Computed values

When ScZr2 (space group No. 191) is calculated with r2SCAN, the reflectance (450 nm) is 64 %, the reflectance (550 nm) is 54 %, the reflectance (633 nm) is 52 % and the reflectance (650 nm) is 52 %. We ran r2SCAN on CaPb3 (space group Pm-3m) and found that its reflectance (450 nm) is 80 %, its reflectance (550 nm) is 81 %, its reflectance (633 nm) is 84 % and its reflectance (650 nm) is 85 %. When Mg2CuAg (space group No. 123) is calculated with r2SCAN, the reflectance (450 nm) is 82 %, the reflectance (550 nm) is 81 %, the reflectance (633 nm) is 70 % and the reflectance (650 nm) is 68 %. When LaNi2GaSi (space group No. 129) is calculated with r2SCAN, the reflectance (450 nm) is 41 %, the reflectance (550 nm) is 51 %, the reflectance (633 nm) is 54 % and the reflectance (650 nm) is 55 %. We ran r2SCAN on NiAlSn (space group No. 216) and found that its reflectance (450 nm) is 61 %, its reflectance (550 nm) is 39 %, its reflectance (633 nm) is 29 % and its reflectance (650 nm) is 28 %. When Ca3Ni2Ga9 (space group No. 71) is calculated with r2SCAN, the reflectance (450 nm) is 54 %, the reflectance (550 nm) is 55 %, the reflectance (633 nm) is 59 % and the reflectance (650 nm) is 59 %. When Y6GaS4 (space group No. 63) is calculated with r2SCAN, the reflectance (450 nm) is 37 %, the reflectance (550 nm) is 51 %, the reflectance (633 nm) is 56 % and the reflectance (650 nm) is 56 %. We ran r2SCAN on Hf2In5 (space group P4/mbm) and found that its reflectance (450 nm) is 51 %, its reflectance (550 nm) is 55 %, its reflectance (633 nm) is 55 % and its reflectance (650 nm) is 56 %. We ran r2SCAN on CaRuSn (space group No. 129) and found that its reflectance (450 nm) is 45 %, its reflectance (550 nm) is 39 %, its reflectance (633 nm) is 48 % and its reflectance (650 nm) is 49 %. When Y6SbAs2Se3 (space group No. 12) is calculated with r2SCAN+rVV10, the reflectance (450 nm) is 29 %, the reflectance (550 nm) is 21 %, the reflectance (633 nm) is 16 % and the reflectance (650 nm) is 15 %. When LaIrSb (space group P-62m) is calculated with r2SCAN, the reflectance (450 nm) is 49 %, the reflectance (550 nm) is 47 %, the reflectance (633 nm) is 42 % and the reflectance (650 nm) is 43 %. We ran r2SCAN on Pt2AuGe4 (space group No. 12) and found that its reflectance (450 nm) is 57 %, its reflectance (550 nm) is 59 %, its reflectance (633 nm) is 63 % and its reflectance (650 nm) is 64 %. When CaSc3Pt4 (space group No. 123) is calculated with r2SCAN, the reflectance (450 nm) is 33 %, the reflectance (550 nm) is 58 %, the reflectance (633 nm) is 63 % and the reflectance (650 nm) is 64 %. We ran r2SCAN on CaMgIn (space group P4/nmm) and found that its reflectance (450 nm) is 55 %, its reflectance (550 nm) is 71 %, its reflectance (633 nm) is 71 % and its reflectance (650 nm) is 70 %. We ran r2SCAN on Hf2Ni3Au (space group No. 99) and found that its reflectance (450 nm) is 46 %, its reflectance (550 nm) is 40 %, its reflectance (633 nm) is 40 % and its reflectance (650 nm) is 40 %. When SmRu2Si2 (space group No. 139) is calculated with r2SCAN, the reflectance (450 nm) is 37 %, the reflectance (550 nm) is 47 %, the reflectance (633 nm) is 48 % and the reflectance (650 nm) is 47 %. We ran r2SCAN on Ca2ScO3 (space group No. 71) and found that its reflectance (450 nm) is 3 %, its reflectance (550 nm) is 33 %, its reflectance (633 nm) is 59 % and its reflectance (650 nm) is 60 %. We ran r2SCAN on CaHfNi2Al4 (space group Amm2) and found that its reflectance (450 nm) is 52 %, its reflectance (550 nm) is 55 %, its reflectance (633 nm) is 54 % and its reflectance (650 nm) is 53 %. We ran r2SCAN on Ca2Cu3ZnAl4 (space group No. 115) and found that its reflectance (450 nm) is 58 %, its reflectance (550 nm) is 61 %, its reflectance (633 nm) is 73 % and its reflectance (650 nm) is 73 %. We ran r2SCAN on Zn2InGa4 (space group No. 71) and found that its reflectance (450 nm) is 86 %, its reflectance (550 nm) is 86 %, its reflectance (633 nm) is 86 % and its reflectance (650 nm) is 86 %. When Mg3Ag4Ga4 (space group C2/m) is calculated with r2SCAN, the reflectance (450 nm) is 73 %, the reflectance (550 nm) is 73 %, the reflectance (633 nm) is 73 % and the reflectance (650 nm) is 72 %. We ran r2SCAN on PdGaSn3 (space group No. 12) and found that its reflectance (450 nm) is 73 %, its reflectance (550 nm) is 74 %, its reflectance (633 nm) is 73 % and its reflectance (650 nm) is 73 %. When LuU4O4S5 (space group No. 139) is calculated with r2SCAN, the reflectance (450 nm) is 25 %, the reflectance (550 nm) is 23 %, the reflectance (633 nm) is 20 % and the reflectance (650 nm) is 19 %. We ran r2SCAN on YRu2SiC (space group No. 63) and found that its reflectance (450 nm) is 45 %, its reflectance (550 nm) is 49 %, its reflectance (633 nm) is 48 % and its reflectance (650 nm) is 49 %.